First-principles data

With HSE06, we obtain for orthorhombic CuMnTeO5F in Pna21 a calculated smallest direct gap of 2.58 eV, a mass density of 5.68 g/cc and an energy relative to competing phases of 7 meV/atom. With r2SCAN, we obtain for rhombohedral calcium aluminum phosphide (CaAl3P3) in R3m a magnetization M of 0.00 μ_B/atom. Calculations on SrSnNbN3 in I4mm with r2SCAN yield a mass density of 4.80 g/cc, an energy relative to competing phases of 139 meV/atom and an atomization energy per atom of 5.06 eV per atom. Calculations on BiVO4 in Cc with r2SCAN yield a magnetization M of 0.00 μ_B/atom.